First-principles data

Compound  Symmetry  Case  Theory  Remark  Result  experimental value
Pb$_{2}$TeS  R-3m, rhombohedral  -1.5% biaxial strain in the (0001) plane ({111} of the parent cubic lattice)  GLLB-SC  -  calculated widest gap in the density of states around E$_{F}$ 1.019 eV; calculated gap between the highest occupied and lowest unoccupied levels 1.019 eV  -
2H-WSe2  P63/mmc  V substituting for W, 1 in 8  LDA  -  calculated widest gap in the density of states around E$_{F}$ 0.697 eV; calculated gap between the highest occupied and lowest unoccupied levels 0.000 eV  WSe2 (P63/mmc): band gap = 1.2 eV (n-type)
Hf$_{2}$ZrS$_{2}$Se$_{4}$  Cm, monoclinic  As-on-S substitution, site fraction 1/6  r²SCANh  doubtful  calculated widest gap in the density of states around E$_{F}$ 0.386 eV; net spin magnetic moment per cell 1 μB  -
BaHfO$_{2}$S  P4mm, tetragonal  neutral Hf self-interstitial, 30 atoms/cell  GGA-PBEsol  -  calculated widest gap in the density of states around E$_{F}$ 2.466 eV; calculated gap between the highest occupied and lowest unoccupied levels 0.000 eV  -